[DFT (r2SCAN)] Hf2V3Ni (R-3m): ω_p (E ∥ a) = 3.5 eV, ω_p (E ∥ c) = 2.8 eV
[DFT (r2SCAN)] ordered TiGe0.25Si0.75 (P21/m): unscreened plasma frequency = 2.3 eV, rms Fermi velocity √⟨v_F²⟩ = 0.36 ×10⁶ m/s, sum of the spin-up and spin-down DOS at the Fermi energy = 0.23 per eV per atom, electron-phonon coupling strength = 0.12, transport electron-phonon coupling constant = 0.12, λ_tr-weighted median phonon energy = 29 meV